1. HfS3 (P2_1/m), uniaxially strained by +1.5% along [010]: HSE06+D3 volume 20.7 A^3/atom
2. CsK2Cu3As2 (R-3m): HSE06 formation enthalpy -0.42 eV per atom
3. ordered Mg0.5Cd0.5Se0.25Te0.75 (Amm2): GLLB-SC calculated lowest direct bandgap 2.332 eV
4. Cu2NiSiS3Te (Cm): HISS (remark: doubtful) calculated bandgap energy 1.31 eV